Simulation summary

* KInS2 (No. 166), (11-20) face, 3.9-Å-thick slab: PBEsol (remark: doubtful: it includes the strain energy of another functional's geometry) surface energy 0.23 J/m²
* LiMgAs (P4/nmm), (100) surface, 7.9 Å film: PBE+D3(BJ) (remark: doubtful: it includes the strain energy of another functional's geometry) surface energy 1.09 J/m²
* Fe2CoPd (No. 123), (110) face, 7.8-Å-thick slab: WC (remark: doubtful: it includes the strain energy of another functional's geometry) surface energy 2.32 J/m²
* MgC2 (I4/mmm), (001) surface, 8.4 Å film: PBEsol (remark: doubtful: it includes the strain energy of another functional's geometry) surface energy 1.21 J/m²
* YFeNiSi2 (No. 119), (100) face, 5.8-Å-thick slab: PBEsol (remark: doubtful) surface energy 2.31 J/m²
* Ag2S (Cmcm), (010) surface, 13.9 Å film: vdW-DF-cx (remark: doubtful: it includes the strain energy of another functional's geometry) surface energy 0.42 J/m²
* InGaAlAs3 (No. 156), (11-20) face, 4.2-Å-thick slab: LDA (remark: doubtful: it includes the strain energy of another functional's geometry) surface energy 0.64 J/m²
* TiPtSi (No. 216), (110) face, 8.3-Å-thick slab: PBE surface energy 2.05 J/m²
* CuPt-ordered GaAlAs2, (11-20) face, 6.0-Å-thick slab: PBEsol surface energy 0.80 J/m²
* HfZrSi2 (No. 26), (010) face, 15.7-Å-thick slab: PBEsol surface energy 2.54 J/m²
* Ag (Fm-3m), (001) surface, 10.4 Å film: LDA (remark: doubtful: it includes the strain energy of another functional's geometry) surface energy 1.23 J/m² [measured: Ag (Fm-3m): mean surface energy = 1.14 J/m² (crystal-vapor)]
* NiAl5 (No. 10), (001) face, 19.7-Å-thick slab: EAM (force field) (remark: doubtful: the cells may differ in a second way, such as a distortion that only some of them made, so their differences needn't come from the stated change) surface energy 1.00 J/m²
* Pb3S2Se (P-3m1), (10-10) surface, 3.7 Å film: TPSS (remark: doubtful: it includes the strain energy of another functional's geometry) surface energy 0.45 J/m²
* ZrNbC2 (No. 166), (11-20) face, 9.6-Å-thick slab: PBE (remark: doubtful: it includes the strain energy of another functional's geometry) surface energy 3.11 J/m²
* InGa4Sb5 (R3m), (11-20) surface, 8.8 Å film: RPBE (remark: doubtful: it includes the strain energy of another functional's geometry) surface energy 0.30 J/m²
* LaNi2Ge2 (No. 139), (100) face, 8.3-Å-thick slab: PBEsol surface energy 1.41 J/m²
* Fe2PtNi (No. 47), (110) face, 8.5-Å-thick slab: PBEsol surface energy 2.22 J/m²
* MnZnS2 (No. 156), (11-20) face, 7.7-Å-thick slab: SevenNet-l3i5 (machine-learned potential) (remark: not the ground state) surface energy 0.35 J/m²
* delta′-NbN (No. 194), (10-10) face, 5.2-Å-thick slab: rev-vdW-DF2 (remark: doubtful: it includes the strain energy of another functional's geometry) surface energy 2.51 J/m²
* Li4Ag2InBi (No. 160), (11-20) face, 9.3-Å-thick slab: MACE-MPA-0 (machine-learned potential) surface energy 0.52 J/m²
* monoclinic Ga2O3, (100) face, 6.1-Å-thick slab: RPBE (remark: doubtful: it includes the strain energy of another functional's geometry) surface energy 0.36 J/m²
* LuOF (No. 166), (0001) face, 6.2-Å-thick slab: LDA surface energy 1.28 J/m²
* BaAg2TiSe4 (No. 23), (001) face, 4.2-Å-thick slab: PBEsol surface energy 0.29 J/m²
* güggenite (MgCu2O3), (100) face, 4.1-Å-thick slab: MACE-MPA-0 (machine-learned potential) surface energy 0.83 J/m²
* Sb2SeTe2 (Pm), (010) surface, 6.3 Å film: rSCAN (remark: doubtful: it includes the strain energy of another functional's geometry) surface energy 0.36 J/m²
* Pt2GeSi (No. 11), (010) face, 7.3-Å-thick slab: PET-OMat-S (machine-learned potential) surface energy 1.15 J/m²
* chalcopyrite CuInSe2 (I-42d), (110) surface, 6.2 Å film: MACE-MPA-0 (machine-learned potential) surface energy 0.33 J/m²
* AgCuSn (No. 139), (001) face, 6.6-Å-thick slab: PBEsol surface energy 0.85 J/m²
* cubic K2SiF6 (Fm-3m), (110) surface, 5.8 Å film: SevenNet-0 (machine-learned potential) surface energy 0.17 J/m²
* MnFePtCo (No. 99), (110) face, 6.1-Å-thick slab: MACE-MPA-0 (machine-learned potential) surface energy 1.96 J/m²
* RhPb2 (No. 140), (101) face, 4.5-Å-thick slab: PBE surface energy 0.58 J/m²
* Li2IrGa (No. 216), (110) face, 10.5-Å-thick slab: r²SCAN (remark: doubtful: it includes the strain energy of another functional's geometry) surface energy 1.15 J/m²